{"formula": "zirconium oxide (ZrO₂)", "sg": "P4/nbm", "xc": "r²SCAN", "m_e* [m_0]": 1.40}
{"formula": "KVO(PO₄)", "sg": "P2₁2₁2₁", "xc": "r2SCAN+U", "m_e* [m_0]": 31.00}
{"formula": "LiNpSb₂O₈", "sg": "Cmmm", "xc": "r²SCAN", "m_e* [m_0]": 1.30}
{"formula": "AgIn(SeO₄)₂", "sg": "R3̄", "xc": "r²SCAN", "m_e* [m_0]": 0.39}
{"formula": "TaNb(PO₄)₃", "sg": "R3c", "xc": "r²SCAN", "m_e* [m_0]": 4.00}
{"formula": "KSrPO₄", "sg": "Pnma", "xc": "r²SCAN", "m_e* [m_0]": 0.48}
{"formula": "CsZnScTe2Se", "sg": "Cmcm", "xc": "r2SCAN+rVV10", "m_e* [m_0]": 0.73}
{"formula": "C₁₈H₁₉NO", "sg": "P1̄", "xc": "r2SCAN+rVV10", "m_e* [m_0]": 2.70}
{"formula": "C25H20Cl4O8S4Si", "sg": "I-4", "xc": "r2SCAN+rVV10", "m_e* [m_0]": 31.00}
{"formula": "barium zinc aluminum fluoride (Ba₂ZnAlF₉)", "sg": "Pnma", "xc": "r²SCAN", "m_e* [m_0]": 0.57}
{"formula": "Fr2KH3", "sg": "Immm", "xc": "r2SCAN+rVV10", "m_e* [m_0]": 0.46}
{"formula": "scandium tungsten rhenium oxide (ScWReO₈)", "sg": "P3m1", "xc": "r2SCAN+rVV10", "m_e* [m_0]": 2.60}